First-principles data

- initially bare cubic TaN(100), after adsorbing 7.8 H per nm², reaction 1/2 H2(g) → H(surface), 0.77 nm² cell: RPBE//r²SCAN+rVV10 (remark: not checked against measurements; a rebuilt layer, which a real surface needn't reach; r2SCAN+rVV10's magnetism here may be an artefact; the starting surface has a lower form) average reaction energy from 5.2 per nm² to this coverage -0.47 eV
- the reaction chd* → cyclo[CH2CHCHCHCHCH]* + H* on Mo(110) precovered with 2.7 CH2CHCH2 per nm², 1.12 nm² cell, chd: 1,3-cyclohexadiene: RPBE//rev-vdW-DF2 (remark: the layer rearranges into a higher form than its reference, and a lower one may exist; any barrier to entering the layer is left out) ETS relative to the gas-phase reactant 0.40 eV
- SiC (silicon carbide) (P63mc, no. 186), substitutional F on the C site at a pure-edge threading dislocation (b = a), 4H form, slip vector 1/3⟨11-20⟩ on (1-100), line sense along [0001], best core structure found by energy, defect repeat distance along the line 10.1 Å: HSE06 on r²SCAN geometries (remark: the same calculation in r2SCAN missed its lab check in Si; may not be converged with the cell's size; a better reconstructed core would probably bind less) defect–dislocation interaction energy, attraction counted as positive, Fermi energy 0.97 eV above the valence band edge 4.72 eV, defect–dislocation interaction energy, attraction counted as positive, Fermi energy 1.89 eV above the valence band edge 5.66 eV
- substitutional antimony on an tantalum site in a-Ta4N, unweighted average over sites: PBEsol on r²SCAN geometries (remark: not checked against measurements; a learned potential made the glass; some hops differ from the host atom's; only 2 sites gave a value; sites were chosen for an easy hop of the host's atom) binding energy with an adjacent tantalum vacancy, positive when binding is favorable 0.23 eV
- isolated Hf adatom on Ti(0001) at an A step (square microfacet): transition-state theory on r²SCAN+rVV10 with PBEsol's prefactor (remark: this method missed its lab check on barriers; the prefactor is assumed, and may be tenfold off) Γex per path for step descent at 25 °C 18000 s⁻¹, Γex per path for step descent at 100 °C 720000 s⁻¹, Γex per path for step descent at 250 °C 5e+07 s⁻¹, Γex per path for step descent at 400 °C 5.2e+08 s⁻¹
- rock-salt magnesia, sulfur-for-oxygen substitution (S_O), charge +3, spin 1/2, about C1 symmetry, nucleus: O with 6 Mg at 2.10 to 2.17 Å, 2.84 Å from the atom with the most spin: DD-PBE0 on HSE06 geometries (remark: this charge is never the stable one) isotropic part of the ¹⁷O hyperfine tensor -13.7 MHz, anisotropic ¹⁷O hyperfine coupling constant b (A∥ = a + 2b) -12.8 MHz, e²qQ/h for ¹⁷O 1.46 MHz, net spin within the atom's Voronoi cell 0.075 electrons
- solid Sc(C17H29)(C8H8), molecular crystal, space group P21/c, 4 formula units per primitive cell, hypothetical packing copied from the Y analogue: rev-vdW-DF2 average Sc–C bond length 2.439 Å, shortest intermolecular H···H distance 2.04 Å, shortest intermolecular C···C distance 3.35 Å, min. intermol. C-H dist. 2.79 Å
- aqueous cleavage of the B-O bond of BF2-OSi(OH)3 (a cluster model of borosilicate glass) by F⁻ with NH4⁺, extra explicit H2O: 3, etchant: 1 mol/L, preassociated, mechanism: associative: PBE0-D3(BJ)/SMD//B3LYP-D4 (remark: this method missed its lab check; the change with temperature is unreliable) log₁₀(k_TST/s⁻¹) per bond (80 °C, [preassociated etchant] = 1 M) -2.5
- Zn_Hf near the a-HfO2/a-InGa3Zn2O8 interface, at a depth of 1.3 Å in amorphous HfO2 from interface 2, 6-fold coordinated by O: HISS (remark: one site in one model; not converged with the cell's size; the same calculation in HSE06 missed its lab check) Hubbard U of the defect level, U_eff, with q = -1 as the middle charge state 0.20 eV
- hydroxylated rutile SnO2(110), with 4.7 terminal OH and 4.7 bridging OH per nm², Si atom (in SiH3; bonded to 3 H, and to O of the surface) of the adsorbed product of the step O-H* + SiH3(NiPr2) → O-SiH3* + HNiPr2, coverage 0.78 per nm²: HSE06 ΔSCF on r²SCAN+rVV10 geometries (remark: its lab check passed, but had no case like this; the product may have lower forms) EB(Si 2p3/2) (adsorbate-free surface E_vac = 0, calibrated to one experimental line) 106.16 eV
- Co atom inserted into amorphous GeS2, net charge +3, Fermi energy at midgap, cell average over ground-state sites: DD-PBE0 on r²SCAN geometries (remark: not checked against measurements; a learned potential made the glass; the guest binds to a flaw of the glass in some cells; charge or spin leaves the guest in some cells; an electronic state is unsure) solution energy relative to a free Co atom -0.76 eV
- amorphous In-Ga-Zn oxide (In:Ga:Zn = 1:1:2), H on metal at an O vacancy holding two H (charge 0): HSE06 on r²SCAN geometries (remark: such values missed their lab check, which had only other elements; a learned potential made the glass; some sites include a lasting rearrangement of the glass) mean magnitude of the ²H quadrupolar coupling constant C_Q over 16 sites 0.066 MHz, min abs(C_Q) for ²H over 16 sites 0.052 MHz, unsigned quadrupolar coupling C_Q of the ²H nucleus, greatest value among 16 sites 0.089 MHz, 1σ scatter of absolute ²H C_Q values over 16 sites 0.011 MHz
- HfZrO4 (HZO) (Pc, no. 7), silicon-for-hafnium substitution next to a strontium-for-hafnium substitution (Si_Hf–Sr_Hf), polar orthorhombic phase, Hf and Zr in alternate (001) planes, charge -1, spin 1/2, about C1 symmetry, nucleus: Sr with 8 O at 2.35 to 2.93 Å, part of the defect, 4.54 Å from the atom with the most spin: HSE (remark: this charge is never the stable one; the isotropic part lacks core polarization) ⁸⁷Sr A-tensor principal component with the smallest absolute value -3.12 MHz, ⁸⁷Sr principal hyperfine coupling constant of intermediate magnitude -3.12 MHz, largest-magnitude principal value of the ⁸⁷Sr hyperfine tensor -6.95 MHz
- 1T-HfSe2 (monolayer, free-standing), defect: N adatom: HSE (remark: the same atoms are lower as another defect; such sites, shapes and spins missed their lab check) height of nitrogen above the surface atomic plane of the 2D layer (charge state 0) 0.65 Å, Bader charge of N for the defect in charge state 0 -0.96 e
- antiparallel bilayer of CdI2-type ZnCl2 on PtS2 sliding from AbC AcB to AbC BaC stacking, stacking sequence read from the bottom up, capital letters denote anions, lattice-matched by strain: r²SCAN+rVV10 (remark: not checked against measurements) in-plane lattice constant 3.527 Å, in-plane biaxial strain of the PtS2 layer -0.01 %, biaxial strain of the CdI2-type ZnCl2 layer 0.02 %, Δ(V_vac,top − V_vac,bottom) -59.4 mV, reversible 2D polarisation P⊥ (half the absolute change in perpendicular dipole moment per unit area) 0.263 pC/m, layer–layer binding energy per unit area, AbC BaC stacked 14.69 meV/Å²
- quartz-type germania, chromium hopping between interstitial positions, path: the lowest for long-range travel along one line, charge +3: HSE (remark: not checked against measurements) Em 0.57 eV